Calculated properties

- thermal (non-plasma) ALD of MoSi$_2$ on the Mo/Si-terminated tetragonal MoSi$_2$(110) surface, MoO$_2$Cl$_2$ first, then SiH$_3$CH$_3$, doses: 10 Pa for 2 s then 100 Pa for 10 s, with 5 s purges: a mean-field microkinetic model on r2SCAN+rVV10//rev-vdW-DF2 (worse than guessing on published processes) (remark: this model missed its lab check; saturation is unsure, as dense layers rebuild the surface; no growth of MoSi2, with solid SiO2 favoured; that may be false, as this functional puts deposition too far uphill) net growth per cycle of molybdenum at a deposition temperature of 300 °C 0.10 atoms/nm², net growth per cycle of silicon at a deposition temperature of 300 °C 0.20 atoms/nm²
- Cp2MoCl2/O$_3$ thermal ALD process for Mo on a Mo(110) surface, doses: 10 Pa for 2 s then 100 Pa for 10 s, with 5 s purges: a mean-field microkinetic model on RPBE//rev-vdW-DF2 (worse than guessing on published processes) (remark: this model missed its lab check; the precursor already loosens a ligand as it lands; the model has no sink for the precursor's carbon, so any that stays limits growth; saturation is unsure, as dense layers rebuild the surface; no growth of Mo, with solid Mo4O11 favoured; that may be false, as this functional puts deposition too far uphill) net growth per cycle of molybdenum at a deposition temperature of 200 °C 0.00 atoms/nm², net growth per cycle of molybdenum at a deposition temperature of 300 °C 0.00 atoms/nm², net growth per cycle of molybdenum at a deposition temperature of 400 °C 0.00 atoms/nm²
- thermal ALD of Mo2N on Mo/N-terminated β-Mo2N(001) from MoBr4, then (CH3)3CNH2, doses: 10 Pa for 2 s then 100 Pa for 10 s, with 5 s purges: a mean-field microkinetic model on rev-vdW-DF2 (worse than guessing on published processes) (remark: this model missed its lab check; the model lacks some of a nitride's states, so a lack of growth may be false; growth from the precursor alone may be false; no growth of Mo2N, with solid MoBr2 favoured; that may be false, as this functional puts deposition too far uphill) net growth per cycle of molybdenum at a deposition temperature of 100 °C 0.00 atoms/nm², net growth per cycle of nitrogen at a deposition temperature of 100 °C 0.00 atoms/nm²
- thermal Mo$_5$Si$_3$ ALD on Si-terminated Mo$_5$Si$_3$(110) with Mo(N(CH$_3$)$_2$)4 as the molybdenum precursor and Si$_2$H$_6$ as the subsequent co-reactant, doses: 10 Pa for 2 s then 100 Pa for 10 s, with 5 s purges: a mean-field microkinetic model on optB88-vdW//rev-vdW-DF2 (worse than guessing on published processes) (remark: this model missed its lab check; growth from the precursor alone may be false; the model has no sink for the precursor's carbon, so any that stays limits growth; saturation is unsure, as dense layers rebuild the surface; unlimited, CVD-like growth from an endless supply of gas, off the film's composition, with solid C favoured) net growth per cycle of molybdenum at a deposition temperature of 200 °C 0.33 atoms/nm², net growth per cycle of silicon at a deposition temperature of 200 °C 0.66 atoms/nm²